First-principles data

When an atomically thin sheet of Mo3SeS5 is calculated with PBE (remark: doubtful), the ionisation energy is 5.65 eV.
When ordered Hf0.5Ti0.5O2 [I4_1/a, No. 88] is calculated with PBEsol (remark: doubtful), the c lattice constant is 10.32 Å.
We ran optB88-vdW on a sheet of BiSbTe3 [R-3m] (1 layer) and found that its EA is 4.47 eV.
When a neutral missing Ca atom (VCa) in cadmium calcium oxide (CdCaO2) [P-4m2, No. 115] (32-atom host supercell) is calculated with PBEsol, the average outward relaxation of the first-neighbor shell around the defect is 0.282 Å and the maximum atomic displacement in the host lattice is 0.309 Å.
When the intermetallic RhCo2(010) surface [Immm, No. 71] (7.2 Å slab) is calculated with PBE, the E_surf is 2.29 J m-2.
When ordered PtGe0.25Si0.75 [P2_1/m, No. 11] is calculated with r²SCAN, the DOS near EF (about ±0.4 eV) is 0.246 states/eV per atom.
We ran HSE06@PBE on the yttrium orthoaluminate(11-20) surface [R-3c, No. 167] (10.6 Å slab) and found that its EA is 2.10 eV.
When the (010) surface plane of hafnium tin oxide (HfSnO4) [Cmmm, No. 65] (6.8 Å slab) is calculated with LDA, the ionisation energy is 7.79 eV.